When a vacancy–nitrogen defect pair (V_{O}–N_{O}) in MgO in Fm-3m, No. 225 (charge +2, spin 1/2, about C2 symmetry, nucleus: Mg with 4 O at 1.96 to 2.09 Å and 1 N at 2.07 Å, 2.07 Å from the atom with the most spin, mean of 2 alike) is calculated with HSE06 hybrid DFT (remark: the isotropic part lacks core polarization), the ²⁵Mg A-tensor eigenvalue closest to zero is 3.99 MHz, the intermediate-magnitude principal value of the ²⁵Mg hyperfine tensor is 4.61 MHz and the largest-magnitude principal value of the ²⁵Mg hyperfine tensor is 4.81 MHz.
When a nitrogen–magnesium defect pair (N_{O}–Mg_{Hf}) in HfO2 in Pca21, No. 29 (charge +2, spin 1/2, on the O site with 3 Hf at a mean 2.10 Å, about C1 symmetry, nucleus: Mg with 6 O at 1.93 to 2.36 Å and 1 N at 2.29 Å, part of the defect, 2.29 Å from the atom with the most spin) is calculated with HSE06 hybrid DFT (remark: the electron may be partly the host's own; the isotropic part lacks core polarization), the ²⁵Mg A-tensor eigenvalue closest to zero is 1.95 MHz, the intermediate-magnitude principal value of the ²⁵Mg hyperfine tensor is 2.02 MHz and the largest-magnitude principal value of the ²⁵Mg hyperfine tensor is 2.53 MHz.
We ran HSE06 hybrid DFT on a strontium–magnesium defect pair (Sr_{Hf}–Mg_{Hf}) in ordered Hf0.5Zr0.5O2 in Pc, No. 7 (polar orthorhombic phase, Hf and Zr in alternate (001) planes, charge -1, spin 1/2, about C1 symmetry, nucleus: Mg with 7 O at 1.92 to 2.31 Å, part of the defect, 2.13 Å from the atom with the most spin) (remark: this charge is never the stable one; the isotropic part lacks core polarization) and found that its ²⁵Mg A-tensor eigenvalue closest to zero is 1.73 MHz, its intermediate-magnitude principal value of the ²⁵Mg hyperfine tensor is 2.43 MHz and its largest-magnitude principal value of the ²⁵Mg hyperfine tensor is 2.51 MHz.
When C on N's site next to Mg on B's site in BN in F-43m (charge +1, spin 1/2, about C1 symmetry, nucleus: Mg with 3 N at 1.86 to 1.93 Å and 1 C at 1.92 Å, part of the defect, 1.93 Å from the atom with the most spin) is calculated with HSE06 hybrid DFT (remark: probably depends on the cell's size; the isotropic part lacks core polarization), the ²⁵Mg A-tensor eigenvalue closest to zero is 6.43 MHz, the intermediate-magnitude principal value of the ²⁵Mg hyperfine tensor is 13.1 MHz and the largest-magnitude principal value of the ²⁵Mg hyperfine tensor is 13.4 MHz.
When Mg on Si's site next to Si on C's site in 4H-SiC in P63mc (4H polytype, charge +3, spin 1/2, on the quasi-cubic site of C and the quasi-cubic site of Si, about Cs symmetry, nucleus: Mg with 3 C at 2.15 to 2.52 Å and 3 Si at 2.37 to 2.39 Å, part of the defect, 2.37 Å from the atom with the most spin) is calculated with HSE06 hybrid DFT (remark: the isotropic part lacks core polarization), the ²⁵Mg A-tensor eigenvalue closest to zero is -0.10 MHz, the intermediate-magnitude principal value of the ²⁵Mg hyperfine tensor is -2.56 MHz and the largest-magnitude principal value of the ²⁵Mg hyperfine tensor is -14.3 MHz.